- O3Rb (P2_1): HSE sizes of the largest moments within atomic spheres (O) 0.30 μB
- BiPS4 (P2_1/c): r²SCAN+rVV10 elastic constant (C44) 12.2 GPa, elastic constant (C55) 16.6 GPa, elastic constant (C66) 7.3 GPa, elastic constant (C15) -7.0 GPa, elastic constant (C25) -4.9 GPa, elastic constant (C35) -14.9 GPa
- Hf2CAs (R3m): r²SCAN states at the Fermi level per eV per atom of its element (Hf 5d) 0.64, states at the Fermi level per eV per atom of its element (C 2p) 0.12, states at the Fermi level per eV per atom of its element (As 4s) 0.010, states at the Fermi level per eV per atom of its element (As 4p) 0.37
- B2CU (R-3m): r²SCAN volume 11.3 Å³ per atom
- PdRh2Sc4Zn (R-3m): r²SCAN plasma frequency 4.96 eV, rms Fermi velocity 5.48 ×10⁵ m/s, resistivity times mean free path 11.5 ×10⁻¹⁶ Ω m², lowest plasma frequency 4.78 eV, highest plasma frequency 5.04 eV, resistivity times mean free path along best axis 11.3 ×10⁻¹⁶ Ω m²
- AlPtRuSc (Pmmm): r²SCAN elastic constant (C11) 270 GPa, elastic constant (C12) 129 GPa, elastic constant (C13) 139 GPa, elastic constant (C22) 289 GPa, elastic constant (C23) 129 GPa, elastic constant (C33) 305 GPa
- B4Mo2NbV (Amm2): r²SCAN elastic constant (C11) 581 GPa, elastic constant (C12) 176 GPa, elastic constant (C13) 161 GPa, elastic constant (C22) 523 GPa, elastic constant (C23) 181 GPa, elastic constant (C33) 564 GPa
- CaLaPt (Amm2): r²SCAN mean Bader basin volume (Ca) 20.2 Å³, mean Bader basin volume (La) 30.4 Å³, mean Bader basin volume (Pt) 43.6 Å³